| crystal | space group | case | method | least plasma energy over polarisations [eV] | width of the clear window above the lowest plasmon [eV] | reflectance at 1064 nm [%] | plasmonic quality −ε1/ε2 at 1064 nm | lightness L* | redness a* |
|---|---|---|---|---|---|---|---|---|---|
| KMoO₃ | Pm-3m, no. 221 | wavelength: 1064, thickness: 10 | DFT-r2SCAN | 5.08 | 1.18 | 94 | 8.28 | 53 | 68 |